Q: What does r²SCAN+rVV10 give for magnesium tetrahydridoborate (Mg(BH4)2) (#164) (orbitals: B H Mg)?
A: The share of B p at the bottom of a free layer's empty states is 13 %, the share of H s at the bottom of a free layer's empty states is 3 % and the share of Mg s at the bottom of a free layer's empty states is 54 %.